optB88-vdW on rev-vdW-DF2 geometries gives an ordered monolayer of the phosphonic acid C11H25O3P (R-PO(OH)2 → RPO3H* + ½ H2, R = undecyl) on clean Ni(111) single-crystal surface (3.85 molecules/nm², 1 per cell) (remark: not checked against measurements; uncertain by about 0.2 μB) an adsorbate-induced shift in the spin moment of the FM slab of 0.2 μB per molecule.
r2SCAN+rVV10 on rev-vdW-DF2 geometries predicts that an ordered monolayer of the carboxylic acid C7H5F9O2 (R-COOH → RCOO* + ½ H2, R = 1H,1H,2H,2H-perfluorohexyl) on clean Co(0001) single-crystal surface (3.17 molecules/nm², 1 per cell) (remark: not checked against measurements; uncertain by about 0.2 μB) has an adsorbate-induced shift in the spin moment of the FM slab of 0.5 μB per molecule.